Simulation summary

| formula | space group | functional | bulk modulus [GPa] |
|---|---|---|---|
| CaCd7O8 | P3m1 | DFT (r2SCAN) | 92 |